TiMo2Pt in P4_2/mmc, neutral Mo vacancy, periodic cell with 32 atoms
functional: mBEEF
density of states within about 0.4 eV of the Fermi level: 1.034 states/eV per atom